DFT results

1. lutetium orthotantalate (LuTaO$_4$) (I-4m2): GGA-PBE crystallographic density D$_x$ 8.079 g/cc, mean nearest-neighbour distance 2.019 angstrom, lattice constant a 3.999 angstrom, lattice constant c 10.79 angstrom, ⟨d⟩ from the Lu site to its 6 NNs 2.214 angstrom [expt.: LuTaO4 (phase not stated): density 9.75 g/cm³]
2. Li2MgHg (Fm-3m): GGA-PBE crystallographic density D$_x$ 5.508 g/cc, mean nearest-neighbour distance 2.859 angstrom, lattice constant a 6.603 angstrom, ⟨d⟩ from the Hg site to its 8 NNs 2.859 angstrom